{"compound": "Ta4MoSe9S", "space_group": "R3m, rhombohedral", "method": "r²SCAN+rVV10", "plasma frequency [eV]": 1.99, "rms Fermi velocity [×10⁵ m/s]": 2.89, "resistivity times mean free path [×10⁻¹⁶ Ω m²]": 37.8, "lowest plasma frequency [eV]": 0.15, "highest plasma frequency [eV]": 2.43, "resistivity times mean free path along best axis [×10⁻¹⁶ Ω m²]": 25.3}